Formula	Symmetry	Case	Method	ΔEg (direct minus fundamental, G0W0 from r²SCAN) [eV]
KNbSe2	P63/mmc	start: r²SCAN	G₀W₀@r²SCAN	0.30